Calculated properties

* Zn5S2SeTe2 in Cm: PET-OMAD-S (machine-learned potential) volume 23.1 Å³ per atom
* Nb₃S₄Se₂ in No. 156, using the Re₃S₄Se₂ cell parameters: r2SCAN+D3(BJ) density of states within about 0.2 eV of the Fermi level 0.853 states/eV per atom
* W₂Pd₃Pt₃ in No. 21: HSE calculated band gap 0.00 eV
* C₅H₅FBrN in No. 11: HSE06+D3 (remark: doubtful) hole mass (harmonic mean over directions) 2.584 m_e
* ordered ZrNbTa₂Si₀.₅Ge₁.₅ in No. 107: PET-OMAD-S (machine-learned potential) volume 17.4 Å³ per atom
* Mg2NiPdO6 in R3: r²SCAN volume 9.9 Å³ per atom
* Ag2CdSiS2Se2 in C2, -0.8% biaxial strain in the (001) plane: r²SCAN hole mass (harmonic mean over directions) 1.006 m_e, median energy of the optical transitions 5.491 eV, energy relative to the unstrained cell 0.621 meV/atom, mean in-plane stress, positive in tension -0.481 GPa
* SnSi5N8 in I-4: GFN1-xTB (tight binding) elastic constant C33 242.4 GPa, elastic constant C44 87.55 GPa, Poisson's ratio (Hill average) 0.323, Vickers hardness (empirical estimate) 11.05 GPa, longitudinal speed of sound in a polycrystal 8.324 km/s, transverse speed of sound in a polycrystal 4.259 km/s
* AcFeO₆I in No. 149: HSE net magnetic moment 0.44 μB per atom
* BaAu₂Ge in No. 194: SevenNet-l3i5 (machine-learned potential) bulk modulus 56 GPa
* A15 V₃Co, +2% uniaxial strain parallel to [110]: GGA-PBEsol (remark: doubtful: the average over energy may be far from the value at the Fermi level itself, and can even change the other way) density of states within about 0.2 eV of the Fermi level 0.785 states/eV per atom
* alpha-tungsten monoboride in No. 141: HISS density of states within about 0.2 eV of the Fermi level 0.228 states/eV per atom